| Compound | Symmetry | Case | Functional | Net spin moment (charge -3) [μB] |
|---|---|---|---|---|
| monoclinic HfO2 | P21/c | Ba on Hf's site next to In on Hf's site | HSE06 | 0 |